Computed values

Task: estimate the r²SCAN result for a (010) film of CuInS2 (about 8 Å thick (on the ordered crystal's own axes), with Te for the outermost S).
Answer: EA 4.08 eV

Q: What does HSE06 give for the (0 1 0) surface plane of Bi2ZnF8 in C2/m (11.0 Å thick film) (remark: doubtful: the cell may not be fully relaxed)?
A: The EA is 2.76 eV.